HSE06 run on interface model of monoclinic HfO₂(001) on a-SiO₂, O atom (bonded to 2 Si at 1.75 Å and 1 Hf at 2.19 Å; 4.4 Å from the defect's centre; 0.3 Å into the amorphous SiO2 from the interface) at an O vacancy (charge +2; 1.9 Å into the amorphous SiO2 from the interface) in a stack (remark: one small model of the interface; includes a wider rearrangement of the stack) finished: IAO atomic charge of oxygen in the electronic ground state = -0.88 e
HSE06 run on Si₄O₅N₂ on (001)-oriented Si, O atom (bonded to 2 Si at 1.63 to 1.65 Å with an angle of 168°; 5.4 Å from the defect's centre; 0.5 Å into the amorphous Si4O5N2 from the interface) at an N vacancy (charge -1; 1.6 Å into the amorphous Si4O5N2 from the interface) in a stack (remark: one small model of the interface) finished: IAO atomic charge of oxygen in the electronic ground state = -0.88 e
HSE06 run on a-HfO₂ on a-In₃GaZn₂O₈, O atom (bonded to 2 Hf at 2.08 to 2.10 Å and 1 In at 2.13 Å; 1.9 Å from the defect's centre; 0.9 Å into the amorphous HfO2 from the interface) at an O vacancy (charge +2; 0.7 Å into the amorphous In3GaZn2O8 from the interface) in a stack (remark: one small model of the interface) finished: IAO atomic charge of oxygen in the electronic ground state = -0.80 e